Computed values

Task: estimate the SevenNet-l3i5 (machine-learned potential) result for ordered CdSe0.2Te0.8 in No. 139 (+2% axial strain in the [110] direction).
Answer: energy difference ΔE with respect to the unstrained lattice 1.815 meV per atom and uniaxial stress (tension positive) 1.014 GPa

Task: estimate the PET-OMAD-S (machine-learned potential) result for Pb4S3Se in R-3m (+1.5% shear strain between [1-100] and [0001]).
Answer: energy difference ΔE with respect to the unstrained lattice 0.823 meV per atom and shearing stress 0.658 GPa